Calculated properties

Calculations on a shorted capacitor of wurtzite Al0.67Sc0.33N (0001) between W(110) electrodes (8 cation planes thick, ordered alloy with zigzag chains of the rarer cation, bcc W strained to fit the film, abrupt single-domain model, with 1/3 N removed for each outermost cation at its top interface, at the bottom electrode) with PBEsol with a finer k-mesh on r²SCAN+rVV10 geometries (remark: the same calculation in r2SCAN+rVV10 missed its lab check; includes any change in the interface's bonding) yield a change in electron Schottky barrier height on polarization reversal (P away from minus toward the electrode) of -0.44 eV. With PBEsol with a finer k-mesh on r²SCAN+rVV10 geometries, we obtain for a short-circuited W(110)/Hf0.5Zr0.5O2(001)/W(110) capacitor with a polar Pca2_1 film (8 cation planes thick, ordered alloy, bcc W strained to fit the film, abrupt single-domain model, polarization counted from cubic fluorite, with Zr in place of all the outermost cations at its top interface, at the top electrode) (remark: the same calculation in r2SCAN+rVV10 missed its lab check; includes any change in the interface's bonding) a change in electron Schottky barrier height on polarization reversal (P away from minus toward the electrode) of -0.46 eV.